Formula & Case & Theory & Remark & Result \\
\hline
polar orthorhombic (Pca21) ZrO2 with La on 6.25% of the cation sites, Sc on 6.25% of the cation sites and compensating vacancies on 3.12% of the O sites & stress-free, one quasi-random Zr28La2Sc2O62 cell & DFT (r2SCAN) & a more distorted form of the stress-free polar phase is lower & mean static permittivity (at fixed strain) 26.9; static permittivity along the long axis a (at fixed strain) 22.8; static permittivity along b (at fixed strain) 27.0; static permittivity along the polar axis c (at fixed strain) 31.0 \\
La,Y-codoped t-Hf0.5Zr0.5O2 (P42/nmc) with 6.25% La and 6.25% Y on the cation sublattice and 3.12% of O sites vacant for charge compensation & fully relaxed Hf14Zr14La2Y2O62 supercell, one special quasi-random structure & DFT-PBEsol & the same calculation in r2SCAN+rVV10 missed its lab check & mean static permittivity (at fixed strain) 40.3; lowest principal static permittivity (at fixed strain) 27.3; middle principal static permittivity (at fixed strain) 43.5; highest principal static permittivity (at fixed strain) 50.0 \\
rutile TiO2 with 1 Ti replaced by Bi and 1 interstitial hydrogen in a supercell of 16 formula units & lowest-energy configuration found, relaxed to zero stress, space group P1, ideal rutile axes with a ≤ b, single domain at 0 K and constant strain & DFT-PBEsol & the same calculation in r2SCAN+rVV10 missed its lab check; the rutile cell can't hold a distortion that may lower it; a very soft mode makes the permittivity uncertain along one axis; functionals disagree on how polar it is; the cell is polar, so this may be a frozen ferroelectric's response; undoped rutile TiO2 comes out much too soft & mean static permittivity 337; static permittivity along a 179; static permittivity along b 245; static permittivity along c 590 \\
Pr-doped polar orthorhombic Hf0.5Zr0.5O2 (Pca2₁) with Pr on 6.25% of cation sites and charge-compensating vacancies on 1.56% of O sites & fully relaxed Hf15Zr15Pr2O63 supercell, one special quasi-random structure & r2SCAN+rVV10 & - & mean static permittivity (at fixed strain) 23.6; static permittivity along the long axis a (at fixed strain) 20.6; static permittivity along b (at fixed strain) 24.6; static permittivity along the polar axis c (at fixed strain) 25.6 \\
Pca2₁ HfO2 with Mg on 3.12% and W on 3.12% of the cation sites & fully relaxed Hf30MgWO64 supercell, one special quasi-random structure & hybrid DFT (HSE06) & - & mean static permittivity (at fixed strain) 21.7; static permittivity along the long axis a (at fixed strain) 19.0; static permittivity along b (at fixed strain) 23.3; static permittivity along the polar axis c (at fixed strain) 22.9 \\
monoclinic (P21/c) ZrO2 with Ho on 6.25% of the cation sites and compensating vacancies on 1.56% of the O sites & stress-free, one quasi-random Zr30Ho2O63 cell & DFT-PBEsol & - & mean static permittivity (at fixed strain) 20.2; lowest principal static permittivity (at fixed strain) 17.0; middle principal static permittivity (at fixed strain) 20.8; highest principal static permittivity (at fixed strain) 22.7 \\
TiO2 (anatase, 16 f.u.) with Ti partially replaced by 2 Y and 1 Mo & lowest-energy configuration found, relaxed to zero stress, space group P1, parent anatase axes with a ≤ b, single domain at 0 K and constant strain & DFT-PBEsol & the same calculation in r2SCAN+rVV10 missed its lab check; the cell is polar, so this may be a frozen ferroelectric's response & mean static permittivity 40.5; static permittivity along a 47.2; static permittivity along b 50.2; static permittivity along c 23.9 \\
HfO2 with the monoclinic P21/c structure and dual cation substitution by La (6.25%) and V (6.25%) & fully relaxed Hf28La2V2O64 supercell, one special quasi-random structure & DFT-PBEsol & - & mean static permittivity (at fixed strain) 21.5; lowest principal static permittivity (at fixed strain) 16.7; middle principal static permittivity (at fixed strain) 22.5; highest principal static permittivity (at fixed strain) 25.4 \\